First-principles data

Compound & System & Method & Remark & H(TS) − H(separated reactants) at 298 K on the singlet (S = 0) surface [kJ mol⁻¹] \\
\hline
gas-phase reaction H2O + cyclo[OSiH2OSiH2OSiH2OSiH2] → HOSiH2OSiH2OSiH2OSiH2OH & second reactant: a molecular model of a siloxane ring of four Si; surface modeled: silica & PW6B95-D3(BJ)//ωB97X-D3(BJ) & not checked against measurements & 103.7 \\